Calculated properties

Q: What does PBEsol give for Al/W co-substituted Pca2₁ HfO2 (Al on 6.25% of cation sites, W on 3.12% of cation sites) (zero stress, one Hf29Al2WO64 SQS supercell, coherent switching, oxygen moving across the cation planes, Pbcm pathway) (remark: not checked against measurements)?
A: The switching barrier Eb is 164.1 meV per formula unit, the energy of the switched state relative to the initial state, with the dopant sites unchanged is 10.3 meV per formula unit and the ½ΔP on switching, c-axis component is 74.2 μC/cm2.

Task: estimate the r2SCAN result for wurtzite ZnO alloyed with Li and Al at 25% and 25% of the cation sites, respectively (zero stress, one Zn24Li12Al12O48 SQS supercell, coherent switching path through the planar layered-hexagonal structure) (remark: not checked against measurements).
Answer: switching barrier Eb 68.3 meV per formula unit, energy of the switched state relative to the initial state, with the dopant sites unchanged 1.3 meV per formula unit and ½ΔP on switching, c-axis component 85.4 μC/cm2

Q: What does r2SCAN give for polar orthorhombic (Pca21) Hf0.5Zr0.5O2 with Sr on 3.12% of the cation sites and compensating vacancies on 1.56% of the O sites ((001) film at 0% biaxial strain, one quasi-random Zr16Hf15SrO63 cell, uniform polarization reversal with oxygen crossing the cation planes, through Pbcm) (remark: not checked against measurements)?
A: The switching barrier Eb is 159.8 meV per formula unit, the energy of the switched state relative to the initial state, with the dopant sites unchanged is 0.8 meV per formula unit and the ½ΔP on switching, c-axis component is 66.4 μC/cm2.

Task: estimate the PBEsol result for Hf0.5Zr0.5O2 (Pca2₁) doped with Sn at 6.25% of the cation sublattice ((001) film under 0% biaxial strain, one quasirandom Hf15Zr15Sn2O64 supercell, lowest of the unconstrained polarization-reversal paths found, 32 f.u. reversed) (remark: not checked against measurements).
Answer: switching barrier Eb 33.4 meV per formula unit